formula & system & method & remark & interstitial-solute segregation energy to the TaN fracture surface from bulk rhodium (negative for favorable segregation) [eV] \\
\hline
O at the Rh(111)/TaN(0001) coincidence interface with N-terminated WC-type TaN & interfacial solute density of one atom per 1.00 nm², 16:13 surface cells in coincidence at 13.9°, TaN side strained by 1.5% and 1.5% & r2SCAN meta-GGA & not checked against measurements; an idealized interface, with no sites tried inside the TaN; the fracture surfaces are metastable; the host has moments that may be an artifact & -4.59 \\